Simulation summary

NpN2 [Fm-3m], (111) surface by r2SCAN -> E$_{surf}$ 0.9 J m-2
V$_9$Os$_3$Ir$_2$B$_{22}$(0001) surface [P$\bar{6}$m2] by r2SCAN -> E$_{surf}$ 3.5 J m-2
ZrTi3Mn8 [P3m1], (10-10) surface, no spin by PBEsol -> E$_{surf}$ 3.0 J m-2
Mn$_4$IrGa(10$\bar{1}$) surface [P2$_1$/m] by r2SCAN -> E$_{surf}$ 1.6 J m-2
RbCdInBi$_2$(101) surface [P2/m] by r2SCAN+rVV10 -> E$_{surf}$ 0.4 J m-2
LiFe$_2$O$_2$(BO$_3$) [Pbam], (201) facet by r2SCAN+U -> E$_{surf}$ 0.8 J m-2
Sc2IrO6 [P321], (0001) surface by r2SCAN (remark: may be polar) -> E$_{surf}$ 1.4 J m-2
FePd$_2$Ga$_7$(001) surface [I4/mmm] by r2SCAN -> E$_{surf}$ 1.0 J m-2
CsK$_2$As(111) surface [Fm$\bar{3}$m] by r2SCAN+rVV10 -> E$_{surf}$ 0.3 J m-2
MnRu(210) surface [Pm$\bar{3}$m] by r2SCAN -> E$_{surf}$ 2.6 J m-2
BeBrF(010) surface [Pbcm] by r2SCAN+rVV10 -> E$_{surf}$ 0.1 J m-2
LiAlCr$_4$S$_8$(110) surface [F$\bar{4}$3m] by r2SCAN -> E$_{surf}$ 0.9 J m-2
Mo4Fe3Si5 [Amm2], (011) surface by r2SCAN -> E$_{surf}$ 2.0 J m-2
TaRe4C5 [Amm2], (053) surface by r2SCAN -> E$_{surf}$ 3.5 J m-2
Mn$_2$Co$_3$Si(010) surface [Cmmm] by r2SCAN -> E$_{surf}$ 2.0 J m-2
Be2Sn2As3P [C2], (100) surface by r2SCAN+rVV10 -> E$_{surf}$ 1.1 J m-2
ordered Cs$_{0.25}$Na$_{1.75}$S$_5$(111) surface [Pm] by r2SCAN (remark: perhaps lowered by a distortion) -> E$_{surf}$ 0.2 J m-2
Mn$_2$Al$_3$(310) surface [P4$_1$32] by r2SCAN -> E$_{surf}$ 1.6 J m-2
tetragonal Cu$_3$AsS$_4$(110) surface by r2SCAN+rVV10 -> E$_{surf}$ 0.5 J m-2
PdPt$_7$(211) surface [Fm$\bar{3}$m] by r2SCAN -> E$_{surf}$ 1.9 J m-2
Mn$_2$Fe$_2$Co(12$\bar{3}$5) surface [R$\bar{3}$m] by r2SCAN -> E$_{surf}$ 2.1 J m-2
CaYMnZrO$_6$(221) surface [Cc] by r2SCAN -> E$_{surf}$ 1.2 J m-2
RbCuHfS$_3$(010) surface [Cmcm] by r2SCAN -> E$_{surf}$ 0.3 J m-2
calcio-olivine (dicalcium silicate), (121) facet by r2SCAN -> E$_{surf}$ 1.2 J m-2